Calculated properties

Crystal & Space group & System & Functional & Remark & Result & lab value \\
\hline
monoclinic Na3In2CoO6 & C2/m, No. 12 & - & PBEsol & - & atomic volume 11 Å^3/atom & - \\
(10-10)-oriented wurtzite InP surface & - & slab thickness = 10.7 Å & HSE06@PBE & - & E_vac − E_CBM 3.7 eV & InP (F-43m): electron affinity = 4.38 eV (p-type) \\
monoclinic Ta5NbN3 & Cm, No. 8 & - & SCAN & doubtful: it includes the strain energy of another functional's geometry & ΔH_mix relative to Nb2N (P-31m) and Ta2N (P-31m) -2.306 meV per atom & - \\
SiO2 & - & (110) film, ≈9-Å-thick layer & optB88-vdW & - & E_vac − E_CBM 4.4 eV & - \\
trigonal TaMoS2Se2 & P3m1, No. 156 & Al_Mo, site fraction 1/4 & r2SCAN+rVV10 & - & average DOS within approximately ±0.4 eV of the Fermi level 0.545 states/eV per atom & - \\
GeSi5N8 & Pm & neutral Si vacancy (site 5 of 5), 28-atom cell, from the pure elements & AM05 & doubtful: it includes the strain energy of another functional's geometry & formation energy 11.7 eV & - \\
orthorhombic PtAgCuIn & Pmmm, No. 47 & - & PBE & - & a-axis lattice constant 3.982 Å; lattice constant b 3.989 Å; c 4.178 Å & - \\
trigonal HfMoCN & P3m1, No. 156 & - & MACE-MPA-0 (machine-learned potential) & - & bulk elastic modulus 259 GPa & - \\
trigonal TiHfNbC3 & P3m1, No. 156 & Zr_Hf, 25% Zr doping & r2SCAN & - & average DOS within approximately ±0.4 eV of the Fermi level 0.245 states/eV per atom & - \\
rhombohedral ordered Al1.5Ga0.5O3 & R3, No. 146 & Si_Ga, site fraction 1/4 & revPBE & doubtful: it includes the strain energy of another functional's geometry & ΔE_sub 1.6 eV & - \\
orthorhombic ordered Ga0.2Al0.8P & Imm2, No. 44 & neutral V_Al (site 1 of 2), vs. pure elements, 30 atoms/cell & LDA & doubtful: it includes the strain energy of another functional's geometry & formation energy 5.3 eV & - \\
(010)-oriented monoclinic SnMgO2 surface & P2_1/m, No. 11 & slab thickness = 7.0 Å & LDA & - & ionization energy 4.9 eV & - \\
tetragonal HfCoNiSi2 & I-4m2, No. 119 & neutral V_Hf, vs. pure elements, 25 atoms/cell & PBEsol & doubtful: it includes the strain energy of another functional's geometry & formation energy 4.0 eV & - \\
(10-10)-oriented trigonal Mg2ZnO3 surface & P-3m1, No. 164 & slab thickness = 10.3 Å & WC & - & ionization energy 3.8 eV & - \\
trigonal HfSSe & P3m1, No. 156 & sheet, 3 layers thick & r2SCAN & - & electron effective mass 0.41 m_0 & - \\
TiPt2Te2Se4 & - & sheet & PBE & doubtful & ionization energy 4.6 eV & - \\
(010)-oriented orthorhombic TiTaAl4 surface & Amm2, No. 38 & slab thickness = 5.8 Å & LDA & - & average DOS within approximately ±0.2 eV of the Fermi level 0.613 states/eV per atom & - \\
trigonal CoIr2Si6 & P-3m1, No. 164 & - & PBE & - & a-axis lattice constant 3.955 Å; c 9.777 Å & - \\
Mg2Si & - & (111) film, ≈15-Å-thick layer & PBEsol & - & E_vac − E_CBM 2.9 eV & - \\
triclinic Sc2YInAl2N6 & P1, No. 1 & neutral V_Sc (site 2 of 2), calculated in a cell of 36 atoms & PBE & - & net magnetic moment of the simulation cell (spin only) 3 μB; highest spin magnetic moment among all atomic sites 0.509 μB & - \\
(001)-oriented diamond cubic Si surface & Fd-3m, No. 227 & 9.5 Å film with H-terminated surfaces & r2SCAN & - & calculated band gap 1.5 eV & bulk Si (diamond structure, Fd-3m): band gap = 1.1 eV (0 K) \\
orthorhombic TiIrO4 & Cmmm, No. 65 & neutral V_O (next to 1 Ir and 2 Ti), calculated in a cell of 24 atoms & PBEsol & - & average DOS within approximately ±0.4 eV of the Fermi level 0.434 states/eV per atom & - \\
In2NP & - & (100) film, with a thickness of about 8 Å, orientation given in the ordered crystal's own axes & PBE+D3(BJ) & - & E_vac − E_CBM 4.4 eV & - \\
tetragonal LiH2N & P4_2/ncm, No. 138 & Mn_Li, 6.25% Mn doping & PBE & doubtful: the moment doesn't fit the electron count, so bands are partly filled on this k-mesh & net magnetic moment of the simulation cell (spin only) 4.204 μB; highest spin magnetic moment among all atomic sites 3.741 μB & - \\
TiRuNiAl & P4mm & (110) surface, 10.7 Å film & LDA & - & average DOS within approximately ±0.2 eV of the Fermi level 0.445 states/eV per atom & - \\
monoclinic Nb2WMoS8 & Cm, No. 8 & sheet, layer number N = 1 & SevenNet-l3i5 (machine-learned potential) & doubtful: it includes the strain energy of another functional's geometry & ΔH_f -0.9 eV/atom & - \\
trigonal ScGe2InTe5 & P3m1, No. 156 & Sb_Te (site 1 of 5), 20% Sb doping & rev-vdW-DF2 & - & a-axis lattice constant 4.150 Å; c 17.39 Å; average distance from the impurity site to the 3 nearest atoms 2.713 Å; change in cell volume per atom -1.107 % & - \\
zinc-blende BeSe & - & - & PBEsol & - & atomic volume 17 Å^3/atom & - \\
rhombohedral SnHfO3 & R-3, No. 148 & - & r2SCAN+rVV10 & - & direction-averaged hole mass m_h (harmonic mean) 0.535 m_0 & - \\
(11-20)-oriented rhombohedral SrPbCl4 surface & R-3m, No. 166 & slab thickness = 7.5 Å & PBE0@PBE & - & calculated smallest direct gap 5.545 eV & - \\
monoclinic InAsS4 & P2/m, No. 10 & - & PBE+D3(BJ) & doubtful & average DOS within approximately ±0.2 eV of the Fermi level 0.267 states/eV per atom & - \\
Na2ReI4Br2 & - & sheet & PBEsol & - & ionization energy 6.0 eV & - \\